First-principles data

Task: estimate the r²SCAN result for the Zr-Nb-Rh compound Zr₆NbRh₅ [Immm, #71].
Answer: V_zz(Nb) 0.49 ×10²¹ V/m², η_Q(Nb) 0.14, magnitude of e²qQ/h at the Nb site 3.77 MHz and maximum niobium nuclear quadrupole resonance (NQR) frequency 0.628 MHz